Calculated properties

ordered Cd$_{0.5}$Zn$_{0.5}$SnO$_{3}$ (R3), substitutional In impurity at the Zn site, substituted fraction x = 1/4
functional: MACE-MPA-0 (machine-learned potential)
substitutional energy: -0.4 eV

W$_{3}$S$_{5}$Se, neutral S monovacancy (site 5 of 5) in a sheet, 27-atom host supercell
functional: HSE06
remark: doubtful
electron affinity (EA): 4.0 eV